Computed values

Ti2NbSb (space group P4/mmm, No. 123)
functional: r2SCAN
DOS near EF (about ±0.2 eV): 0.747 states/eV per atom
average electron speed at the Fermi level: 3.305 10⁵ m/s

La2Ni3Si2 (space group C2/m, No. 12), (0 0 1) surface, 17.8 Å film
functional: HSE12
DOS near EF (about ±0.2 eV): 0.460 states/eV per atom

Nb5W3 (space group P4/mmm, No. 123)
functional: r2SCAN
DOS near EF (about ±0.2 eV): 0.852 states/eV per atom

MgAg3Ga3, (10-11) slab, about 13 Å thick (on the ordered crystal's own axes), with Zn for the outermost Ag
functional: HSE06
remark: doubtful
DOS near EF (about ±0.2 eV): 0.321 states/eV per atom

Sc2TeSe (space group R-3m), (10-10) surface, 11.4 Å film
functional: r2SCAN
DOS near EF (about ±0.2 eV): 0.704 states/eV per atom

ThCd2 (space group P6/mmm), (11-20) surface, 5.0 Å film
functional: HSE06
remark: doubtful
DOS near EF (about ±0.2 eV): 0.903 states/eV per atom

Ta3Ga2N (space group P4132, No. 213), (0 0 1) surface, 7.0 Å film
functional: r2SCAN+rVV10
DOS near EF (about ±0.2 eV): 0.504 states/eV per atom

TaNb5Ru6 (space group Immm, No. 71), (0 1 0) surface, 10.3 Å film
functional: r2SCAN+SOC
DOS near EF (about ±0.2 eV): 0.647 states/eV per atom

Mg2PdSn2 (space group I41/amd, No. 141)
functional: N12
DOS near EF (about ±0.2 eV): 0.278 states/eV per atom

MgAl2B6 (space group P6/mmm, No. 191), (10-10) surface, 4.5 Å film
functional: HSE06
DOS near EF (about ±0.2 eV): 0.250 states/eV per atom

Ta2W (space group P-3m1, No. 164)
functional: HSE06
DOS near EF (about ±0.2 eV): 0.755 states/eV per atom
average electron speed at the Fermi level: 5.217 10⁵ m/s

Ta2NbC3 (space group P-3m1)
functional: MS1
DOS near EF (about ±0.2 eV): 0.311 states/eV per atom